a-InGaZnO4 (low density, 5.53 g/cc), O atom (bonded to 1 In, 1 Ga and 1 Zn at 1.82 to 2.09 Å), defect-free, quenched sample 5 / HSE06 on r2SCAN geometries (remark: such values missed their lab check; a learned potential made the glass) / ¹⁷O NMR quadrupolar coupling parameter C_Q: 4.40 MHz